Computed values

α-cristobalite SiO₂(101) surface with 4.9 single silanol groups/nm², reaction Ge-O-H* + AlMe3 → Ge-O-AlMe2* + CH4 (next cycle's ligand exchange; following O-H* + GeCl4 → O-GeCl3* + HCl and then O-GeCl3* + H2O → O-GeCl2(OH)* + HCl and then O-GeCl2(OH)* + H2O → O-GeCl(OH)2* + HCl and then O-GeCl(OH)2* + H2O → O-Ge(OH)3* + HCl; the grafted Ge is bonded to one O of the surface), lateral cell size 1.63 nm² | rev-vdW-DF2//r2SCAN+rVV10 (remark: not checked against measurements) | energy change on reactant adsorption (adsorbed minus separated): -1.06 eV | reaction energy after byproduct desorption, relative to the separated reactants: -1.89 eV | reaction energy ΔE at the best site sampled, with reactants and products at infinite separation: -2.46 eV | energy of the adsorbed products relative to the separated reactants, prior to desorption: -2.14 eV | desorption energy E_des of the gaseous product: 0.25 eV
amorphous-state AlOF, ligand transfer F* + In(CH3)3 → CH3* + InF(CH3)2, which hands CH3 to a top Al atom (originally bonded to 4 F and 2 O), A = 1.39 nm² per surface cell | HSE06-D3(BJ)//r2SCAN+rVV10 (remark: not checked against measurements; one site of one small amorphous model; the starting site has a lower form) | energy of adsorption before the reaction step (negative if bound): -1.53 eV | reaction energy ΔE = E(separated products) − E(separated reactants): 0.92 eV | ΔE_rxn (separated reactants → adsorbed products, before desorption): -0.06 eV | desorption energy (E_des) of the gas-phase product: 0.97 eV
clean GaAs (111)A substrate with the (2×2) surface structure, reaction H2S(g) → SH* + H* (dissociative adsorption; SH goes to the Ga atom and H to the As atom) at two bonded surface atoms (bare Ga and bare As), lateral cell area of 1.66 nm² | RPBE//r2SCAN+rVV10 (remark: not checked against measurements) | energy of adsorption before reaction, with negative values for bound states: -0.01 eV | reaction energy from separated reactants to product: -0.14 eV
H/Si(111) at a coverage of one H on every top-layer Si atom, etch step (*Si)GeBr3 + HBr(g) → *SiH + GeBr4(g) (HBr breaking the last Ge-Si back bond), 1.15 nm² slab model | rev-vdW-DF2//r2SCAN+rVV10 (remark: not checked against measurements) | energy change on adsorption of the intact reactant (negative if bound): -0.26 eV | reaction energy ΔEr (free reactants → free products): 0.18 eV | ΔE (separated reactants → adsorbed products): -0.22 eV | desorption energy of the gas-phase product: 0.39 eV
pristine β-Si₃N₄(0001), etch step *Si + *NH2 + HBr(g) → *Si-Br + NH3(g) (HBr turning NH2 into NH3; once the site has reacted with 2 HBr), 1.50 nm² slab model | RPBE//r2SCAN+rVV10 (remark: not checked against measurements; the surface is metastable, as it has a lower form) | energy change on adsorption of the intact reactant (negative if bound): -0.22 eV | ΔE (separated reactants → adsorbed products): -1.46 eV
hydroxylated m-HfO₂(1̄11) with 2.3 terminal and 2.3 bridging OH groups per nm², reaction O-H* + FeCp2 → O-Fe(C5H5)* + CpH (first ligand exchange), lateral cell area of 1.31 nm² | ωB97M-V//r2SCAN+rVV10 (remark: not checked against measurements) | energy of adsorption before reaction, with negative values for bound states: -0.89 eV | net reaction energy including product desorption, from separated reactants to separated products: 0.29 eV | overall reaction energy at the best site found, separated reactants to separated products: 0.60 eV
otherwise H-covered diamond(110), reaction B(CH3)3(g) → B(CH3)2* + CH3* (dissociative adsorption) at two bonded surface atoms (bare C and bare C), 1.07 nm² cell | ωB97M-V//r2SCAN+rVV10 (remark: not checked against measurements) | energy of adsorption before reaction, with negative values for bound states: -0.53 eV | reaction energy from separated reactants to product: -1.18 eV
hydroxyl-terminated β-Ga₂O₃(010), 5.8 terminal OH and 5.8 bridging OH per nm², reaction O-Ga(NMe2)2* + H2O → O-Ga(NMe2)(OH)* + HNMe2 (co-reactant's ligand exchange; following O-H* + Ga(NMe2)3 → O-Ga(NMe2)2* + HNMe2; the grafted Ga is bonded to one O and one OH of the surface), lateral cell area of 1.37 nm² | rev-vdW-DF2//r2SCAN+rVV10 (remark: not checked against measurements) | energy of adsorption before reaction, with negative values for bound states: -0.80 eV | overall reaction energy at the best site found, separated reactants to separated products: -0.52 eV | ΔE_rxn from the separated reactants to the adsorbed products, prior to desorption: -0.71 eV
beta-ZrF₄ (100), ligand transfer F* + Al(C2H5)3 → C2H5* + AlF(C2H5)2, which hands C2H5 to a top Zr atom (originally bonded to 6 F), A = 1.54 nm² per surface cell | RPBE//r2SCAN+rVV10 (remark: not checked against measurements) | energy of adsorption before the reaction step (negative if bound): 0.80 eV | ΔE_rxn (separated reactants → adsorbed products, before desorption): 0.38 eV | energy of the separated products relative to the separated reactants, in the most stable surface configuration found: 0.38 eV
bare InAs(110), reaction SiH3(NiPr2) → SiH3* + NiPr2* (dissociative adsorption), 1.57 nm² cell | rev-vdW-DF2//r2SCAN+rVV10 (remark: not checked against measurements) | energy of adsorption before reaction, with negative values for bound states: -0.62 eV | reaction energy from separated reactants to product: 0.09 eV | best-site reaction energy, separated reactants to product (best of the sites found): -0.06 eV
otherwise H-covered InN(0001), reaction H2(g) + C2H5* → H* + C2H6(g) (exchange with a surface group; the molecule's H atom bonds to the surface group's C atom, and the rest of the molecule stays on the surface) at a surface In atom, H on three top atoms in four, a neighbouring In bears H, 1.30 nm² cell | ωB97M-V//r2SCAN+rVV10 (remark: not checked against measurements) | energy of adsorption before reaction, with negative values for bound states: -0.22 eV | net reaction energy including product desorption, from separated reactants to separated products: -0.15 eV | ΔE_rxn from the separated reactants to the adsorbed products, prior to desorption: -0.64 eV | E_des of the gaseous product: 0.50 eV
hydroxylated (001) surface of monoclinic ZrO₂, bearing 7.5 bridging OH groups per square nanometre, reaction O-H* + AlCl3 → O-AlCl2* + HCl (first ligand exchange), lateral cell area of 1.07 nm² | RPBE//r2SCAN+rVV10 (remark: not checked against measurements) | energy of adsorption before reaction, with negative values for bound states: -0.81 eV | net reaction energy including product desorption, from separated reactants to separated products: -0.96 eV | overall reaction energy at the best site found, separated reactants to separated products: -1.28 eV | ΔE_rxn from the separated reactants to the adsorbed products, prior to desorption: -0.89 eV | E_des of the gaseous product: -0.07 eV